At the PET-OMat-S (machine-learned potential) level, MgPb2Se5Sn2 (space group R3m) shows a lowest optical phonon at the zone centre (negative if imaginary) of 31.27 cm⁻¹. According to MACE-MPA-0 (machine-learned potential), Cd3Mg5S4Se4 (space group P3m1) has a lowest optical phonon at the zone centre (negative if imaginary) of 20.32 cm⁻¹.